Computed values

formula	space group	system	theory	volume [Å³/atom]
Rb2RuF6	P-3m1	-	LDA	14.2
hexagonal RbY$_{2}$TlSe$_{4}$	P$\bar{6}$m2, #187	+1% biaxial strain in the (11-20) plane	r2SCAN	30.3
trigonal In$_{3}$Ag$_{2}$Co$_{2}$Sb$_{3}$	P3m1, #156	at 8 GPa	r2SCAN+SOC	19.5
rhombohedral SrAlB$_{2}$O$_{6}$	R$\bar{3}$, #148	at 8 GPa	PBEsol	10.0